| compound | symmetry | system | functional | remark | result |
|---|---|---|---|---|---|
| BiAgSr2 | Fm-3m | - | HSE12s | doubtful: the gap is so narrow that the bands may be crossed or inverted | calculated Eg 0.05 eV |
| In2AgPo3At | P1 | Zn_In defect (next to 4 Po), on 1 of 8 sublattice sites | r²SCAN | doubtful: it includes the strain energy of another functional's geometry | substitutional energy 0.56 eV |